formula & space group & theory & remark & bulk over shear modulus & longitudinal sound speed [km/s] & transverse sound speed [km/s] & mean sound speed [km/s] & Debye temperature [K] & minimum lattice thermal conductivity [W/(m K)] \\
\hline
Au5Pt3 & Cmmm & DFT-r2SCAN & metallic, and in good metals electrons carry most of the heat & 6.50 & 3.45 & 1.23 & 1.40 & 163 & 0.51 \\
CrDyB4 & Pbam & DFT-r2SCAN & metallic, and in good metals electrons carry most of the heat & 0.97 & 8.22 & 5.42 & 5.94 & 826 & 2.3 \\
Ba2Pd2Bi & Immm & r2SCAN+rVV10 & metallic, and in good metals electrons carry most of the heat & 2.71 & 3.10 & 1.54 & 1.73 & 169 & 0.37 \\
Zr2NbSe6 & C2/m & r2SCAN+rVV10 & metallic, and in good metals electrons carry most of the heat & 1.95 & 3.29 & 1.82 & 2.03 & 207 & 0.45 \\
GdLiSeS & R3m & DFT-r2SCAN & - & 1.90 & 3.88 & 2.16 & 2.40 & 254 & 0.58 \\
AlCr3VS8 & R3m & DFT-r2SCAN & - & 1.67 & 5.98 & 3.45 & 3.83 & 433 & 1.0 \\
YTi2Pt9 & P4/mmm & DFT-r2SCAN & metallic, and in good metals electrons carry most of the heat & 2.28 & 4.61 & 2.43 & 2.71 & 322 & 0.84 \\
Al2Ni5Si & Pbam & DFT-r2SCAN & metallic, and in good metals electrons carry most of the heat & 2.83 & 6.43 & 3.15 & 3.54 & 473 & 1.4 \\